compound; symmetry; case; method; remark; result
cubic BAs; F-43m; interstitial Co, charge +1, 2 unpaired electrons, no free-carrier scattering; HSE06 (partly with r2SCAN force constants) + T-matrix and Boltzmann transport; "the same calculation in r2SCAN missed its lab check on dopants that give free carriers; leaves out scattering by the defect's spin or reorientation; from a small supercell, whose images affect the defect strongly"; "κ_ph (T = 300 K, n_def = 1 × 10¹⁷ cm⁻³) 1580 W m⁻¹ K⁻¹; lattice component of the thermal conductivity at room temperature with 1 × 10¹⁸ defects per cm³ 1260 W m⁻¹ K⁻¹; κ_lat(300 K) at a defect concentration of 1×10¹⁹ cm⁻³ 523 W m⁻¹ K⁻¹; phonon thermal conductivity at room temperature and a defect density of 1 × 10²⁰ cm⁻³ 158 W m⁻¹ K⁻¹; κ_L at room temperature with 1 × 10²¹ defects/cm³ 63.8 W m⁻¹ K⁻¹"
diamond-cubic Ge; Fd-3m; Co on Ge's site, neutral, 1 unpaired electron, 1e20 defects/cm³; HSE06 (partly with r2SCAN force constants) + T-matrix and Boltzmann transport; "the same calculation in r2SCAN missed its lab check; leaves out scattering by the defect's spin or reorientation; from a small supercell, whose images affect the defect strongly"; "lattice thermal conductivity κ_L at room temperature in the mass-only approximation for defect scattering 65.6 W m⁻¹ K⁻¹; lattice thermal conductivity at room temperature with defect scattering from force-constant changes only 33.5 W m⁻¹ K⁻¹"